Computed values

tetragonal (P42/nmc) ZrO2 co-doped with 12.5 at.% Al and 6.25 at.% W (cation basis), stress-free, Zr26Al4W2O64 SQS supercell, one configuration
functional: GGA-PBEsol
remark: not checked against measurements; the tetragonal cell is distorted, and is tetragonal only on average
computed energy band gap (counting any defect levels): 2.93 eV

amorphous SiO2 with 4.1×10¹⁴ OH/cm², reaction O-H* + SiH3(NSi2H6) → O-SiH3* + disilazane (first ligand exchange), surface supercell of 1.45 nm²
functional: transition-state theory on HSE06-D3(BJ)//r2SCAN+rVV10
remark: r2SCAN+rVV10 missed its lab check on barriers; one patch of a glass that a learned potential made
decadic logarithm of the rate per available site in 1/s, from the gas phase over the barrier, at 1 Torr and 100 °C: 1.5
decadic logarithm of the rate per available site in 1/s, from the gas phase over the barrier, at 1 Torr and 200 °C: 1.0
decadic logarithm of the rate per available site in 1/s, from the gas phase over the barrier, at 1 Torr and 300 °C: 0.7
decadic logarithm of the rate per available site in 1/s, from the gas phase over the barrier, at 1 Torr and 400 °C: 0.5
log₁₀ of the first-order rate constant for reaction from the adsorbed state, in s⁻¹, at 100 °C: 2.5
log₁₀ of the first-order rate constant for reaction from the adsorbed state, in s⁻¹, at 200 °C: 4.3